First-principles data

Compound & System & Method & Remark & Result \\
\hline
amorphous SiO$_2$ with 4.1 OH/nm² & reaction O-H* + HfCp2Cl2 → O-Hf(C5H5)2Cl* + HCl (HfCp2Cl2 = dichlorobis(cyclopentadienyl)hafnium) at a full inhibitor layer of bis(dimethylamino)dimethylsilane (bound by SiMe2(NMe2)2 + H* → SiC4H12N* + C2H7N; 2.1 per nm²), less one molecule per cell,, 1.45 nm² periodic slab, gas held at 10 Pa & transition-state theory on HSE06-D3(BJ)//r2SCAN+rVV10 & not checked against measurements; one patch of a glass that a learned potential made; the reference layer relaxed to a lower form; the slab has a lower form; with estimated vibrations & lg(r$_{net}$ / s⁻¹) per site, competing pathways excluded, T = 150 °C -5.1; lg(r$_{net}$ / s⁻¹) per site, competing pathways excluded, T = 250 °C -4.6; lg(r$_{net}$ / s⁻¹) per site, competing pathways excluded, T = 350 °C -4.2 \\
amorphous Al$_2$O$_3$ with 7.2 OH/nm² & reaction [C2H3O2]* + Mo(CO)6 → [C2H3O2]Mo(CO)5* + CO at a full inhibitor layer of acetic acid (bound by AcOH + OH* → C2H3O2* + H2O; 5.4 per nm²), less one molecule per cell,, 1.11 nm² periodic slab, gas held at 10 Pa & transition-state theory on r2SCAN+rVV10 & not checked against measurements; one patch of a glass that a learned potential made; the reference layer relaxed to a lower form; the slab has a lower form; with estimated vibrations & lg(r$_{net}$ / s⁻¹) per site, competing pathways excluded, T = 150 °C -7.2; lg(r$_{net}$ / s⁻¹) per site, competing pathways excluded, T = 250 °C -5.9; lg(r$_{net}$ / s⁻¹) per site, competing pathways excluded, T = 350 °C -5.0 \\
bare TiN(100) & reaction [C4H7O]* + RuCp2 → C5H5* + [C4H7O]Ru(C5H5)* (RuCp2 = bis(cyclopentadienyl)ruthenium) at a full inhibitor layer of butanal (bound by butanal → C4H7O* + ½ H2; 5.6 per nm²), less one molecule per cell,, 1.78 nm² cell, gas at 10 Pa & transition-state theory on rev-vdW-DF2//r2SCAN+rVV10 & not checked against measurements; from a constrained structure, not a true saddle; the constraint may raise the top; the product can fall back, so it assumes a further step that takes 1 s; with estimated vibrations & lg(r$_{net}$ / s⁻¹) per site, competing pathways excluded, T = 150 °C -37.2; lg(r$_{net}$ / s⁻¹) per site, competing pathways excluded, T = 250 °C -30.1; lg(r$_{net}$ / s⁻¹) per site, competing pathways excluded, T = 350 °C -26.4 \\
amorphous HfO2 with 6.7 OH per nm² & reaction MoCl5 → MoCl4* + Cl* at a full inhibitor layer of (dimethylamino)trimethylsilane (bound by SiMe3(NMe2) + H* → SiC3H9* + C2H7N; 2.5 per nm²), 1.19 nm² cell, gas at 10 Pa & transition-state theory on HSE06-D3(BJ)//r2SCAN+rVV10 & not checked against measurements; one patch of a glass that a learned potential made; the product can fall back, so it assumes a further step that takes 1 s; with estimated vibrations & lg(r$_{net}$ / s⁻¹) per site, competing pathways excluded, T = 250 °C -13.9; lg(r$_{net}$ / s⁻¹) per site, competing pathways excluded, T = 400 °C -13.9; lg(r$_{net}$ / s⁻¹) per site, competing pathways excluded, T = 550 °C -13.9 \\
a-Si$_3$N$_4$ with 4.3 NH$_2$/nm² and 4.3 NH/nm² & reaction N-H* + MoO2Cl2 → N-MoO2Cl* + HCl at a full inhibitor layer of methanesulfonic acid (bound by MeSO3H + NH2* → CH3SO3* + NH3; 3.4 per nm²), 1.16 nm² periodic slab, gas held at 10 Pa & transition-state theory on optB88-vdW//r2SCAN+rVV10 & not checked against measurements; its edge-sharing tetrahedra may be unusually reactive; one patch of a glass that a learned potential made; the slab has a lower form; with estimated vibrations & lg(r$_{net}$ / s⁻¹) per site, competing pathways excluded, T = 250 °C -9.8; lg(r$_{net}$ / s⁻¹) per site, competing pathways excluded, T = 400 °C -7.8; lg(r$_{net}$ / s⁻¹) per site, competing pathways excluded, T = 550 °C -6.4 \\
bare Ru(0001) & reaction Hf(NMe2)4 → C8H23HfN4* + H* (by C-H scission; Hf(NMe2)4 = tetrakis(dimethylamido)hafnium) at a full inhibitor layer of butylphosphonic acid (bound by BuPO3H2 → PC4H10O3* + ½ H2; 5.7 per nm²), less one molecule per cell,, 1.57 nm² cell, gas at 10 Pa & transition-state theory on optB88-vdW//r2SCAN+rVV10 & not checked against measurements; from a constrained structure, not a true saddle; the final products' energy is unknown; the reference layer relaxed to a lower form; with estimated vibrations & lg(r$_{net}$ / s⁻¹) per site, competing pathways excluded, T = 150 °C -49.6; lg(r$_{net}$ / s⁻¹) per site, competing pathways excluded, T = 250 °C -41.4; lg(r$_{net}$ / s⁻¹) per site, competing pathways excluded, T = 350 °C -35.8 \\
clean W(110) surface & reaction HfCl4 → HfCl3* + Cl* at a full inhibitor layer of benzaldehyde (bound by benzaldehyde → C7H5O* + ½ H2; 2.0 per nm²), less one molecule per cell,, 1.48 nm² periodic slab, gas held at 10 Pa & transition-state theory on r2SCAN+rVV10 & not checked against measurements; the product can fall back, so it assumes a further step that takes 1 s; with estimated vibrations & lg(r$_{net}$ / s⁻¹) per site, competing pathways excluded, T = 150 °C 0.6; lg(r$_{net}$ / s⁻¹) per site, competing pathways excluded, T = 250 °C 0.6; lg(r$_{net}$ / s⁻¹) per site, competing pathways excluded, T = 350 °C 0.6 \\